Computed values

amorphous HfO2 with 6.7 OH per nm², reaction [C2H2N3]* + Hf(NMe2)4 → NMe2* + [C2H2N3]Hf(NMe2)3* (Hf(NMe2)4 = tetrakis(dimethylamido)hafnium) at a full inhibitor layer of 1,2,4-triazole (bound by triazole + OH* → C2H2N3* + H2O; 4.2 per nm²), less one molecule per cell,, 1.19 nm² cell by ωB97M-V//r2SCAN+rVV10 (remark: not checked against measurements; one patch of a glass that a learned potential made) -> energy of the adsorbed products relative to the separated reactants -1.09 eV
the reaction Ti(C6H6)2(g) + 9/2 [AlH(CH3)2]2(g) → Al3Ti(s) + 6 Al(CH3)3(g) + 2 C6H6(g) + 9/2 H2(g) by RPBE//rev-vdW-DF2 (remark: this method missed its lab check, putting depositions too far uphill) -> electronic energy change of the reaction, ΔE 0.40 eV, reaction free energy ΔG(T = 200 °C, pi = 1 bar for each gas) -4.53 eV, reaction free energy ΔG(T = 300 °C, pi = 1 bar for each gas) -5.48 eV, reaction free energy ΔG(T = 400 °C, pi = 1 bar for each gas) -6.44 eV
α-quartz SiO2 [P3221], Hf on Si's site next to a vacancy of O, charge -1, spin 1/2, about C1 symmetry, nucleus: Si with 4 O at 1.58 to 1.63 Å, 3.23 Å from the atom with the most spin by DD-PBE0 on HSE06 geometries (remark: a lower, rearranged state exists) -> atomic spin population (Voronoi partitioning) 0.009 electrons
H atom transfer from adsorbed SiH2I2 to the Si-terminated (112) surface of tetragonal MoSi2, leaving SiHI2* by harmonic transition-state theory on RPBE//rev-vdW-DF2 (remark: the reactant is unbound in this method, so this means little) -> log10 of the forward rate coefficient in s⁻¹ at 200 °C 9.6, log10 of the forward rate coefficient in s⁻¹ at 300 °C 10.2, log10 of the forward rate coefficient in s⁻¹ at 400 °C 10.5
amorphous InGaZnO4 of low density (5.24 g/cm³), Zn atom (bonded to 3 O; 2.88 Å from the defect) at interstitial H (charge +1; as a hydroxyl; nearest metals Ga at 2.4 Å, Zn at 2.7 Å, Zn at 2.9 Å, Zn at 2.9 Å and Ga at 3.1 Å) by HSE06 on r2SCAN geometries (remark: such values missed their lab check; a learned potential made the glass) -> ⁶⁷Zn quadrupole coupling constant (C_Q) 47.1 MHz
LuNiPb [P-62m], relaxed using the r2SCAN functional by PBEsol + Boltzmann transport with a constant mean free path (remark: the same calculation in r2SCAN missed its lab check; so anisotropic that a polycrystal's value can lie far from the mean) -> ordinary RH at 295 K (H ∥ a, low-field limit, negative if electron-like) 0.937 ×10⁻¹⁰ m³/C, ordinary weak-field Hall coefficient at 295 K with the field along the c axis (negative for electron-like carriers) 27.1 ×10⁻¹⁰ m³/C, direction-averaged ordinary low-field Hall coefficient RH at 295 K (negative for electrons) 9.64 ×10⁻¹⁰ m³/C
the gas-phase dissociative ionization e⁻ + GeFCl2 → GeCl2 + F⁺ + 2 e⁻ by ωB97M-V//ωB97X-D3(BJ) (remark: not checked against measurements) -> Eth (thermochemical, 0 K) 20.54 eV
a single Ir adatom at a B step (with a triangular microfacet), with Sb in every second site of its edge, of Ir(111) by transition-state theory on r2SCAN+rVV10 (remark: this method missed its lab check on barriers; the search for paths was incomplete; the adatom is metastable, as it's lower once it enters or rearranges the surface; a saddle lies slightly off the traced path; the added element's arrangement is assumed) -> adatom jump rate per path on the terrace at 25 °C 6.6e+06 s⁻¹, adatom jump rate per path on the terrace at 100 °C 8.4e+07 s⁻¹, adatom jump rate per path on the terrace at 250 °C 1.6e+09 s⁻¹, adatom jump rate per path on the terrace at 400 °C 7.8e+09 s⁻¹
a regular Hf-O bond near the interface of amorphous HfO2 on amorphous In3GaZn2O8, 1.7 Å into the amorphous HfO2 from interface 1, total charge 0, reaction: among the atoms of Hf-O + H2, a step that breaks Zn-O and H-H and forms In-H, Zn-O and O-H by DFT-HSE06 (remark: one path at one site in one model; a more direct path may be much lower; not checked against measurements) -> energy at the top of the minimum-energy path relative to the unreacted neutral site and isolated H2 0.71 eV
amorphous In-Ga mixed oxide with a molar In-to-Ga ratio of 3:1, In atom (bonded to 6 O; 2.70 Å from the defect) at interstitial H (charge +1; as a hydroxyl; nearest metals In at 2.5 Å, In at 2.7 Å, In at 2.7 Å, In at 2.9 Å and In at 3.0 Å) by HSE06 on r2SCAN geometries (remark: such values missed their lab check, which had only other elements; a learned potential made the glass; includes a lasting rearrangement of the glass; the sign means little, as η is near 1) -> C_Q (e²qQ/h) of ¹¹⁵In -264 MHz
bixbyite In2O3 [Ia-3], Sn on In's site, S6-symmetric In site, charge +1, no free-carrier scattering, 1e20 defects/cm³ by HSE06 (partly with r2SCAN force constants) + T-matrix and Boltzmann transport (remark: the same calculation in r2SCAN missed its lab check on dopants that give free carriers; the defect's scattering is probably a little low) -> relative lowering of the 300 K lattice thermal conductivity 1.3 %, additional thermal resistivity at 300 K 1.0 m K/kW
gas-phase dissociative ionization e⁻ + GaCl3(py) → GaCl2(py) + Cl⁺ + 2 e⁻, py: pyridine by PBE0-D3(BJ)//ωB97X-D3(BJ) (remark: not checked against measurements) -> Eth (thermochemical, 0 K) 17.40 eV